First-principles data

crystal; case; method; remark; forward reaction barrier from the adsorbed state [eV]; saddle-point energy relative to the separated reactants [eV]; reverse activation energy from the adsorbed products [eV]; overall reaction barrier, maximum energy rise from any state to a subsequent state, including product desorption [eV]
hydrogen-terminated Si(110) surface; "reaction Si3H8(g) + H* → SiH3* + Si2H6(g) (exchange with a surface group; the molecule's Si atom gives one of its own H atoms to the leaving group, and takes the surface's) at a surface Si atom, 1.25 nm² cell"; r2SCAN+rVV10; not checked against measurements; 1.78; 1.47; 1.81; 1.78